Computed values

Crystal; Space group; System; Theory; Remark; Result
Al2Sc6O (111); #225; film thickness 10.1 Å; r²SCAN; -; surface energy 1.41 J/m²
PtBaGe (001); #198; film thickness 10.1 Å; r²SCAN; -; work function 2.88 eV
Ta3VO10; P1; -; HSE; doubtful: it includes the strain energy of another functional's geometry; energy of mixing from Ta2O5 and V2O5 in the C2/c structure 19.64 meV/atom
Mg3ZnSn2O8; Imm2; neutral Mg vacancy (6-fold site), 28-atom cell; r2SCAN+D3(BJ)-ATM; -; "calculated widest gap near the Fermi level 1.820 eV; calculated gap between filled and empty levels 0.590 eV"
Mn4TiSc; #216; neutral Ti antisite on the Sc site (Ti_{Sc}), calculated in a cell of 24 atoms; r2SCAN+rVV10; doubtful; "density of states within about 0.4 eV of the Fermi level 0.743 states/eV per atom; spin polarisation near the Fermi level 40.90 %; net spin moment of the cell 14.65 μB; largest spin moment on one atom 1.519 μB"
Co4ScSb2; #136; -; HSEsol; -; "density of states within about 0.4 eV of the Fermi level 0.220 states/eV per atom; spin polarisation near the Fermi level -27.69 %; largest spin moment on one atom 1.840 μB"
ordered AgAlS0.5Se1.5 (100); #5; film thickness 5.4 Å; TASK; -; electron affinity 4.11 eV
Ta5Mo; P4/mmm; -; EAM (force field); -; "elastic constant C44 88.32 GPa; Poisson's ratio (Hill average) 0.339; longitudinal speed of sound in a polycrystal 4.332 km/s; transverse speed of sound in a polycrystal 2.140 km/s; elastic Debye temperature 275.1 K"
Y5Ge3; #193; -; r2SCAN+SOC; -; density of states within about 0.4 eV of the Fermi level 0.523 states/eV per atom
PdPtSb2; P-3m1; (10-10) surface, 7.1 Å film; HSE; -; work function 4.75 eV
SrGeTeO6; P312; (11-20) surface, 5.1 Å film; HSE12s; -; calculated smallest direct gap 4.219 eV
In2Pd; #140; neutral Pd monovacancy (V_{Pd}), 24-atom host supercell, Pd-rich regime; r²SCAN; -; formation energy 1.60 eV
W2NbTaC3; #160; Si substituting for C (Si_{C}) (site 3 of 3), 1-in-12 replacement; rev-vdW-DF2; doubtful: it includes the strain energy of another functional's geometry; substitution energy 3.31 eV
ramsdellite titanium dioxide; #62; Ge substituting for O (Ge_{O}) (site 2 of 2), 1-in-16 replacement; r2SCAN+rVV10; doubtful: it includes the strain energy of another functional's geometry; substitution energy 7.22 eV
Ca3Au6Si5Ge; Fmm2; -; PET-OMat-S (machine-learned potential); -; bulk modulus 86 GPa
MoTiW2S8; #156; neutral S monovacancy (V_{S}) (site 6 of 8), 48-atom supercell, referenced to the pure elements; vdW-DF3-opt1; doubtful: it includes the strain energy of another functional's geometry; formation energy 3.63 eV
FeRbO6I (11-20); #149; film thickness 10.1 Å; GGA-PBEsol; -; electron affinity 6.03 eV
MgCd4Zn3S8; Cm; neutral S vacancy (site 5 of 8), 32-atom cell, from the pure elements; GGA-PBEsol; -; formation energy 3.07 eV
TaZrC2; #166; -; HSE; -; density of states within about 0.4 eV of the Fermi level 0.205 states/eV per atom
Al8Cu3Co3Ni2; #38; -; GGA-PBEsol; -; volume 12.0 Å³ per atom
CdZn23S4Se20; #146; -; GGA-PBEsol; -; "calculated widest gap near the Fermi level 1.325 eV; calculated gap between filled and empty levels 1.325 eV"
PtTi2; #139; Co substituting for Pt (Co_{Pt}), 1-in-9 replacement; GGA-PBEsol; -; substitution energy 1.34 eV
Zn6BaSi2; #123; Cd substituting for Zn (Cd_{Zn}) (12-fold site), 1-in-24 replacement; r²SCAN; -; density of states within about 0.4 eV of the Fermi level 0.251 states/eV per atom
potassium perruthenate; #88; Cs substituting for K (Cs_{K}), 1-in-4 replacement; PET-OMat-S (machine-learned potential); -; substitution energy 0.03 eV